DFT results

When solid Nb(C8H9S)5 (C8H9S has SMILES Cc1cccc(C)c1[S-]) (molecular crystal, space group P-1, 2 formula units per primitive cell) is calculated with rev-vdW-DF2 (remark: this method missed its lab check on differences between like compounds; this functional's sublimation energies depend on the pseudopotentials), the static sublimation energy (no vibrations) is 222.9 kJ/mol, the sublimation enthalpy at 298 K (estimated as the static energy minus 2RT) is 218.0 kJ/mol, the energy to separate the crystal into unrelaxed molecules is 234.1 kJ/mol and the energy change of a free molecule on relaxing from its shape in the crystal is -11.2 kJ/mol. We ran r²SCAN+rVV10 on a free-standing (111) slab of polar orthorhombic (Pca21) HfO2 with 2 cation layers (polar axis c, with 4 H2O taken up on each face per 45 Å² cell) (remark: not checked against measurements) and found that its mean bond length in cation layer 1 (counted from the polarization's positive face) is 2.114 Å and its mean bond length in cation layer 2 (counted from the polarization's positive face) is 2.122 Å. We ran DFT-r2SCAN on an isolated 1.25 nm thick (001) slab of orthorhombic TiSi (Pnma, No. 62) (20 atomic layers, both faces Si/Ti-terminated and cut 1.13 Å above the next Si/Ti layer, 300 K, current along [010]) (remark: not checked against measurements) and found that its ballistic conductance per width is 5.26 G₀/nm, its ballistic conductance per cross-sectional area is 0.327 ×10¹⁵ S/m², its ratio to the bulk's ballistic conductance per area is 1.30 and its ratio to the bulk's conductivity (at the same constant relaxation time) is 0.887. When an ordered monolayer of the carboxylic acid C19H38O2 (R-COOH → RCOO* + H*, R = octadecyl, H* on a surface anion) on bare (101) surface of anatase TiO2 is calculated with rev-vdW-DF2 (remark: this kind of calculation missed its lab check), the packing density with the lowest energy per molecule (out of 2.58, 3.45 and 5.17) is 3.45 molecules/nm². When a shorted thin-film capacitor of wurtzite-structured Al0.67Sc0.33N(0001) with V-terminated VN(111) as top and bottom electrodes (8 cation planes thick, ordered alloy with zigzag chains of the rarer cation, rock-salt VN strained to fit the film, abrupt single-domain model, planes counted from the interface that the polarization points away from) is calculated with r²SCAN+rVV10 (remark: not checked against measurements; an electrode reconstructed), the out-of-plane polar cation-anion offset in cation plane 1 is 0.61 Å, the out-of-plane polar cation-anion offset in cation plane 2 is 0.52 Å, the out-of-plane polar cation-anion offset in cation plane 3 is 0.52 Å, the out-of-plane polar cation-anion offset in cation plane 4 is 0.53 Å, the out-of-plane polar cation-anion offset in cation plane 5 is 0.53 Å and the out-of-plane polar cation-anion offset in cation plane 6 is 0.53 Å. When vanadium on Hf's site in free-standing monolayer 1T-HfSe2 is calculated with DFT-HSE06 (remark: the spin is unsure; a carrier spreads over the cell; such sites, shapes and spins missed their lab check), the net spin moment (charge 0) is 3 μB. When antipolar orthorhombic Hf0.5Zr0.5O2 (space group Pbca) in which vanadium substitutes for 12.5% of the cations and nitrogen for 6.25% of the anions (stress-free, one quasi-random Hf14Zr14V4O60N4 cell) is calculated with DFT-r2SCAN (remark: not checked against measurements), the energy relative to the polar Pca21 phase is 32.3 meV per formula unit. We ran HSE06 (partly with r²SCAN force constants) + T-matrix and Boltzmann transport on an interstitial chlorine atom (Cl(i)) in AlN (charge +1, no free-carrier scattering, 1e20 defects/cm³, 300 K, relaxation-time approximation) (remark: the same calculation in r2SCAN missed its lab check on dopants that give free carriers; the defect's scattering is probably a little low) and found that its phonon frequency (below which 50% of the heat is carried) is 3.0 THz and its phonon mean free path (below which 50% of the heat is carried) is 420 nm. When Pt on C's site in 3C-SiC (F-43m) (charge +1, 1 unpaired electron, no free-carrier scattering, 1e20 defects/cm³, 300 K, relaxation-time approximation) is calculated with PBEsol (partly with r²SCAN force constants) + T-matrix and Boltzmann transport (remark: the same calculation in r2SCAN missed its lab check on dopants that give free carriers; the defect's scattering is probably a little low; leaves out scattering by the defect's spin or reorientation; from a small supercell, whose images affect the defect strongly; rough, as it relaxed to another structure than r2SCAN's; that move may be an artifact of one k-point; rough, as its distortion may be an artifact of one k-point), the phonon frequency (below which 50% of the heat is carried) is 5.8 THz and the phonon mean free path (below which 50% of the heat is carried) is 120 nm. When the reaction HfCp(NMe2)3 → Hf(C5H5)(NMe2)2* + NMe2* (HfCp(NMe2)3 = (cyclopentadienyl)tris(dimethylamido)hafnium) at a full inhibitor layer of 1,2,4-triazole (bound by triazole → C2H3N3*; 3.8 per nm²), less one molecule per cell, on clean Ru(0001) (1.57 nm² cell, gas at 10 Pa) is calculated with transition-state theory on r²SCAN+rVV10 (remark: not checked against measurements; an unconfirmed saddle; with estimated vibrations), the log10 of the prefactor of the reaction from the adsorbed state in s⁻¹ (250 °C) is 8.4 and the log10 of the rate constant of the reaction from the adsorbed state in s⁻¹ (250 °C) is 1.4. We ran rev-vdW-DF2 on H transfer from adsorbed Cp to the Al/Sc-terminated Al3Sc(111) surface to form cyclo[CCHCHCHCH]* and H* (remark: this method missed its lab check) and found that its activation barrier from the adsorbed reactant is 1.62 eV. When the reaction O-H* + Hf(NMe2)4 → O-Hf(NMe2)3* + HNMe2 (Hf(NMe2)4 = tetrakis(dimethylamido)hafnium) at a full inhibitor layer of butylphosphonic acid (bound by BuPO3H2 + OH* → PC4H10O3* + H2O; 5.6 per nm²), less one molecule per cell, on Cu2O(100) with 5.6×10¹⁴ cm⁻² bridging OH (copper native oxide model) (1.43 nm² cell, gas at 10 Pa) is calculated with transition-state theory on rev-vdW-DF2//r²SCAN+rVV10 (remark: not checked against measurements; a surface atom is drawn up, over an unknown barrier; from a constrained structure, not a true saddle; the reference layer relaxed to a lower form; with estimated vibrations), the log10 of the rate constant of the reaction from the adsorbed state in s⁻¹ (250 °C) is -61.5.